Na₄In₃GaO₈ in R3̄m, No. 166; r2SCAN; electron DOS mass mde 0.31 m0; Nc at 300 K 4.3e+18 cm^-3; energy offset of the second conduction band from the first 3.68 eV; mh* 3.7 m0; density of states effective mass of holes 11 m0; NV (300 K) 9.2e+20 cm^-3
Tl₂SrTa₂O₇ in C2/m, No. 12; r2SCAN+rVV10; electron DOS mass mde 1.1 m0; Nc at 300 K 3e+19 cm^-3; energy offset of the second conduction band from the first 0.11 eV; mh* 1.3 m0; density of states effective mass of holes 2.2 m0; NV (300 K) 8.1e+19 cm^-3
CrSbTe in P213; r2SCAN; electron DOS mass mde 1.8 m0; Nc at 300 K 5.9e+19 cm^-3; energy separation to the next conduction band of the same spin 0.00 eV; separation between the spin-up and spin-down conduction band minima 0.61 eV; mh* 0.52 m0; density of states effective mass of holes 2.1 m0
C8H19NO8 in P-1; r2SCAN+rVV10; electron DOS mass mde 8.6 m0; Nc at 300 K 6.4e+20 cm^-3; energy offset of the second conduction band from the first 0.03 eV; density of states effective mass of holes 20 m0; NV (300 K) 2.3e+21 cm^-3; ΔE(VB1–VB2) 0.00 eV
SrV₁₀O₁₅ in Cmce, No. 64; r2SCAN+U; electron DOS mass mde 6.9 m0; Nc at 300 K 4.5e+20 cm^-3; energy separation to the next conduction band of the same spin 0.00 eV; density of states effective mass of holes 25 m0; NV (300 K) 3.1e+21 cm^-3; spacing between the uppermost valence band and the next one of like spin 0.00 eV
K₃Pm₃US₈ in R3̄m, No. 166; r2SCAN+rVV10; electron DOS mass mde 9.1 m0; Nc at 300 K 6.9e+20 cm^-3; energy separation to the next conduction band of the same spin 0.13 eV; mh* 19 m0; density of states effective mass of holes 9.8 m0; NV (300 K) 7.7e+20 cm^-3
C₁₂H₁₄N₄O₆Zn in P1̄, No. 2; r2SCAN+rVV10; electron DOS mass mde 2.2 m0; Nc at 300 K 8e+19 cm^-3; energy offset of the second conduction band from the first 0.06 eV; mh* 4.7 m0; density of states effective mass of holes 8.9 m0; NV (300 K) 6.6e+20 cm^-3
Ra₂AtBrF₂ in P4mm, No. 99; r2SCAN+rVV10; electron DOS mass mde 0.26 m0; Nc at 300 K 3.4e+18 cm^-3; energy offset of the second conduction band from the first 0.29 eV; mh* 1.9 m0; density of states effective mass of holes 4.3 m0; NV (300 K) 2.2e+20 cm^-3